Calculated properties

Calculations on PtNiO2 (R-3m) with SCAN (remark: not the ground state) yield a density of states within about 0.2 eV of the Fermi level of 0.400 states/eV per atom, a spin polarisation near the Fermi level of 69.70 % and a largest spin moment on one atom of 1.169 μB.
With SCAN, we obtain for TiW2NbC4 (#25) a density of states within about 0.2 eV of the Fermi level of 0.522 states/eV per atom.
With DFT-PBE, we obtain for InVSe4 (#65) (at p = 5 GPa) a density of states within about 0.2 eV of the Fermi level of 0.586 states/eV per atom, a spin polarisation near the Fermi level of 40.44 % and a largest spin moment on one atom of 0.877 μB.
Calculations on V2SiN (#123) with TPSS (remark: not the ground state) yield a density of states within about 0.2 eV of the Fermi level of 0.955 states/eV per atom, a mean Fermi velocity of 3.147 10⁵ m/s, a spin polarisation near the Fermi level of 17.27 % and a largest spin moment on one atom of 0.830 μB.
With DFT-r2SCAN, we obtain for rock-salt TiN (Fm-3m) (+2% biaxial strain in the (110) plane, other dimensions held) a density of states within about 0.2 eV of the Fermi level of 0.420 states/eV per atom and a mean Fermi velocity of 7.089 10⁵ m/s.
Calculations on PbSn (#166) with DFT-r2SCAN yield a density of states within about 0.2 eV of the Fermi level of 0.501 states/eV per atom, a mean Fermi velocity of 13.61 10⁵ m/s and an energy relative to the I-4m2 structure of 8.32 meV/atom.
With DFT-PBEsol, we obtain for FeCoPd2 (#65) a density of states within about 0.2 eV of the Fermi level of 0.947 states/eV per atom, a mean Fermi velocity of 2.932 10⁵ m/s, a spin polarisation near the Fermi level of -68.86 % and a largest spin moment on one atom of 3.095 μB.
Calculations on Ti2ZrCN2 (I4/mmm) (-4.5% biaxial strain in the (110) plane) with DFT (LDA) yield a density of states within about 0.2 eV of the Fermi level of 0.352 states/eV per atom.
Calculations on Y2Re4SiGeC2 (#38) (at p = 12 GPa) with DFT-r2SCAN yield a density of states within about 0.2 eV of the Fermi level of 0.446 states/eV per atom.
Calculations on Ag3Cu2NiIn2 (Amm2) with DFT-PBE yield a density of states within about 0.2 eV of the Fermi level of 0.365 states/eV per atom.
With LDA (VWN), we obtain for Ta2TiVC4 (#10) (+3% biaxial strain parallel to (001), zero out-of-plane strain) a density of states within about 0.2 eV of the Fermi level of 0.435 states/eV per atom.
Calculations on Nb3W2Mo (#156) (uniaxially strained by -1.6% along [11-20]) with optB88-vdW yield a density of states within about 0.2 eV of the Fermi level of 0.606 states/eV per atom, an energy relative to the unstrained cell of 2.679 meV/atom and a uniaxial stress, positive in tension of -3.181 GPa.
With DFT-r2SCAN, we obtain for TiWC (#156) (at p = 2.5 GPa) a density of states within about 0.2 eV of the Fermi level of 0.238 states/eV per atom and a mean Fermi velocity of 2.349 10⁵ m/s.
With DFT-r2SCAN, we obtain for ZrCo3B2 (#191) a density of states within about 0.2 eV of the Fermi level of 0.492 states/eV per atom.
Calculations on IrAsF (#156) (at p = 2 GPa) with rev-vdW-DF2 yield a density of states within about 0.2 eV of the Fermi level of 0.974 states/eV per atom and a mean Fermi velocity of 2.210 10⁵ m/s.
With DFT-PBEsol, we obtain for Zr5CN4 (#166) (at p = 2 GPa) a density of states within about 0.2 eV of the Fermi level of 0.324 states/eV per atom.
Calculations on Li2Ca4HgCd (#166) with DFT-PBEsol yield a density of states within about 0.2 eV of the Fermi level of 0.941 states/eV per atom.
With DFT (LDA), we obtain for Zr2CoNiSi4 (Pm) a density of states within about 0.2 eV of the Fermi level of 0.348 states/eV per atom.
Calculations on B2NAs (#187) (constrained to the B2NP lattice) with DFT (LDA) yield a density of states within about 0.2 eV of the Fermi level of 0.004 states/eV per atom.
With DFT-r2SCAN, we obtain for TiMoH (#38) a density of states within about 0.2 eV of the Fermi level of 0.638 states/eV per atom and a mean Fermi velocity of 4.244 10⁵ m/s.
Calculations on Zr2S2SeTe (#156) with DFT-r2SCAN yield a density of states within about 0.2 eV of the Fermi level of 0.442 states/eV per atom.
With r2SCAN+rVV10, we obtain for γ′-TaCo3 (-1.5% biaxial strain parallel to (110)) a density of states within about 0.2 eV of the Fermi level of 0.683 states/eV per atom and a mean Fermi velocity of 3.112 10⁵ m/s.
With DFT-PBEsol, we obtain for LaCuGa3 (I-4m2) a density of states within about 0.2 eV of the Fermi level of 0.271 states/eV per atom.
With LDA (VWN), we obtain for InBP2 (#156) a density of states within about 0.2 eV of the Fermi level of 0.144 states/eV per atom.
Calculations on Ti2GaAl (#65) (+0.75% biaxial strain parallel to (100)) with DFT (LDA) yield a density of states within about 0.2 eV of the Fermi level of 0.845 states/eV per atom and a mean Fermi velocity of 3.176 10⁵ m/s.
Calculations on Pt4GeSi (P-6m2) (at 2.5 GPa) with DFT-PBE yield a density of states within about 0.2 eV of the Fermi level of 0.468 states/eV per atom.
With DFT-r2SCAN, we obtain for rock-salt TiC (#225) (at p = 10 GPa) a density of states within about 0.2 eV of the Fermi level of 0.126 states/eV per atom and a melting point of 3538 K. As measured, TiC (Fm-3m) at ambient pressure has a melting point of 3200 °C (approximate).
With DFT (LDA), we obtain for rock-salt ScAs (Fm-3m) (-1% biaxial strain in the (001) plane) a density of states within about 0.2 eV of the Fermi level of 0.138 states/eV per atom, an energy relative to the unstrained cell of 3.289 meV/atom and a mean in-plane stress, positive in tension of -2.703 GPa.
Calculations on GaAlNAs (#160) (+0.75% biaxial strain parallel to (0001)) with DFT-r2SCAN yield a density of states within about 0.2 eV of the Fermi level of 0.111 states/eV per atom, an energy relative to the unstrained cell of 1.098 meV/atom and a mean in-plane stress, positive in tension of 1.427 GPa.
With DFT-PBE, we obtain for WReO6 (#123) (at p = 12 GPa) a density of states within about 0.2 eV of the Fermi level of 0.157 states/eV per atom.
Calculations on Ru6GeSi (#166) with WC yield a density of states within about 0.2 eV of the Fermi level of 1.193 states/eV per atom.
With DFT-PBE, we obtain for ZrTiSi4 (#38) a density of states within about 0.2 eV of the Fermi level of 0.227 states/eV per atom.